zinc-blende InP, diffusion of interstitial Na, singly positive by RPA+ on HSE06's orbitals → migration barrier (in all three dimensions) 0.90 eV
O3SnSr (space group #74), vacancy-mediated Sr self-diffusion, ion charge: 2, path: the easiest by r2SCAN on a learned potential's paths → migration barrier 3.46 eV
rock-salt MgO, migration of the N(O)–v(O) pair, singly positive by r2SCAN meta-GGA (remark: this method missed its lab check) → migration barrier (in all three dimensions) 2.52 eV
GeO2 (space group P3121), Cl migration by the interstitial mechanism, α-quartz, charge -1 by r2SCAN meta-GGA → migration barrier (along [0 0 1]) 0.15 eV, upper bound on the migration barrier (in all three dimensions) 0.59 eV
β-Ga2O3, migration of the Sn(Ga)–v(Ga) pair, doubly negative by RPA+ on HSE06's orbitals (remark: r2SCAN's barrier changed by -0.33 eV from the smaller supercell to the larger, so it may not be converged in the cell's size; r2SCAN's value in the smaller cell, where this and the later corrections are taken, differs from the larger cell's by 0.33 eV; this method missed its lab check) → migration barrier (along [0 1 0]) 2.87 eV
3C-CSi, migration of the Se(Si)–v(Si) pair, net charge 0, unpaired electrons: 2 by HSE06 hybrid DFT (remark: In r2SCAN the search met a form with two or more host atoms on other elements' sites, 1.6 eV under the path's top) → migration barrier (in all three dimensions) 5.40 eV, top of the highest hop in which the guest moves 0.66 eV
hexagonal La2O3, diffusion of interstitial As, triply positive by RPA+ on r2SCAN's orbitals (remark: The lowest form's or the saddle's largest moves, in the smaller cell and then in HSE06, add up to over 0.8 Å, so HSE06's value is less sure; this method missed its lab check) → migration barrier (within the (0 0 1) plane) 2.46 eV
AlC2Ti3 (space group #194), diffusion of interstitial Al, path: the easiest by r2SCAN on a learned potential's paths → migration barrier 0.20 eV
β-N4Si3, diffusion of interstitial Fe, net charge 0, unpaired electrons: 2 by r2SCAN meta-GGA → migration barrier (along [0 0 1]) 0.37 eV
wurtzite OZn, diffusion of interstitial Ti, net charge +4 by RPA+ on r2SCAN's orbitals (remark: In r2SCAN a form with the displaced host atom further from the guest, or the host further rearranged, lies up to 0.5 eV below the lowest compact form; this method missed its lab check) → migration barrier (within the (0 0 1) plane) 1.46 eV
zinc-blende AlAs, diffusion of interstitial O, doubly negative by RPA+ on r2SCAN's orbitals → migration barrier (in all three dimensions) 2.47 eV
Pr(HF)(BF4)2F (space group P21/m), H migration by the vacancy mechanism, charge: 1, path: the easiest by r2SCAN on a learned potential's paths → migration barrier 1.42 eV
HfO2, Sn migration by the interstitial mechanism, monoclinic, charge 0 by CCSD(T) embedded in RPA+ (remark: this method missed its lab check) → migration barrier (along [1 0 1]) 2.30 eV
diamond-cubic Ge, diffusion of interstitial Cr, singly positive, unpaired electrons: 5 by RPA+ on r2SCAN's orbitals → migration barrier (in all three dimensions) 0.40 eV
zinc-blende AsB, diffusion of interstitial Ge, net charge 0 by r2SCAN meta-GGA (remark: this method missed its lab check) → migration barrier (in all three dimensions) 2.00 eV
wurtzite GaN, diffusion of interstitial Pd, net charge 0 by HSE06 hybrid DFT → migration barrier (within the (0 0 1) plane) 0.59 eV
C54 Si2Ti, diffusion of interstitial He by r2SCAN meta-GGA → migration barrier (in all three dimensions) 0.27 eV
zinc-blende GaSb, diffusion of interstitial K, singly positive by RPA+ on r2SCAN's orbitals → migration barrier (in all three dimensions) 1.48 eV
BiSbTe3 (space group #10), diffusion of interstitial Te, path: the easiest by HSE06 on a learned potential's paths → migration barrier 0.27 eV
anatase O2Ti, diffusion of interstitial Ar, net charge 0 by r2SCAN meta-GGA → migration barrier (in all three dimensions) 0.58 eV
ordered zinc-blende As2GaIn, diffusion of interstitial Ar, net charge 0 by RPA+ on HSE06's orbitals (remark: In r2SCAN, at the highest saddle, a mostly filled level lies 0.19 eV above the host's conduction edge, so with that method's gap the defect may not hold this charge there; The program warned of gap_may_close) → migration barrier (within the (0 0 1) plane) 0.85 eV
ordered ferroelectric HfO4Zr, diffusion of interstitial Au, singly negative by HSE06 hybrid DFT (remark: In r2SCAN a form with the displaced host atom further from the guest, or the host further rearranged, lies up to 0.1 eV below the lowest compact form) → migration barrier (along [1 0 0]) 1.05 eV
zinc-blende CdTe, diffusion of interstitial Mn, doubly positive, unpaired electrons: 5 by HSE06 hybrid DFT (remark: The lowest form's or the saddle's largest moves, in the smaller cell and then in HSE06, add up to over 0.8 Å, so HSE06's value is less sure; this method missed its lab check) → migration barrier (in all three dimensions) 0.56 eV
tetragonal OSn, diffusion of interstitial Fe, singly positive, unpaired electrons: 3 by r2SCAN meta-GGA → migration barrier (within the (0 0 1) plane) 0.46 eV, upper bound on the migration barrier (in all three dimensions) 0.65 eV
zinc-blende SeZn, diffusion of interstitial K, singly positive by HSE06 hybrid DFT → migration barrier (in all three dimensions) 0.67 eV
S4TaTl3 (space group #217), diffusion of interstitial Tl, ion charge: 1, path: the easiest by HSE06 on a learned potential's paths → migration barrier 0.03 eV
cuprite (Cu2O), vacancy-mediated Cu self-diffusion, ion charge: 1, path: the easiest by r2SCAN on a learned potential's paths → migration barrier 0.36 eV
zinc-blende TeZn, diffusion of interstitial H, singly positive by r2SCAN meta-GGA → migration barrier (in all three dimensions) 0.46 eV
In6IrO12 (space group R-3), In migration by the vacancy mechanism, charge: 3, path: the easiest by HSE06 on a learned potential's paths → migration barrier 1.78 eV
C, In migration by the interstitial mechanism, diamond-cubic, charge +1 by CCSD(T) embedded in RPA+ (remark: In r2SCAN a form with the displaced host atom further from the guest, or the host further rearranged, lies up to 0.6 eV below the lowest compact form; At the highest saddle the closed shell isn't the lowest electronic state; If the spin changes on the way, to 2 unpaired electrons, the barrier in r2SCAN could be as low as 4.68 eV; If the spin changes on the way, to 2 unpaired electrons, the barrier in HSE06 could be as low as 4.81 eV; r2SCAN's value in the smaller cell, where this and the later corrections are taken, differs from the larger cell's by 0.28 eV; HSE06's own value at that k-point differs by 0.52 eV from that with the cell's usual sampling, so the defect's levels disperse or its state differs) → migration barrier (in all three dimensions) 4.89 eV
Al2O3, W migration by the interstitial mechanism, corundum, charge +2, unpaired electrons: 2 by r2SCAN meta-GGA (remark: 1 of the search's elastic bands or relaxations gave no result, which could hide a lower path; this method missed its lab check) → migration barrier (along [0 0 1]) 3.85 eV
rhombohedral FOY, diffusion of interstitial Zn, doubly positive by HSE06 hybrid DFT → migration barrier (within the (0 0 1) plane) 2.59 eV